{"formula": "ordered In0.5Ga0.5Sb", "sg": "P3m1, #156", "case": "neutral Sb_In defect, 36 atoms per supercell", "xc": "hybrid DFT (HSE06)", "calculated energy of the lowest unoccupied state relative to the highest occupied state [eV]": 0.000, "net spin magnetisation per cell [Bohr magnetons]": 0.015, "highest spin moment of any atom [Bohr magnetons]": 0.002}